- BaO6PuTi (space group P-31c, no. 163): r²SCAN+U V/N 16 Å³/atom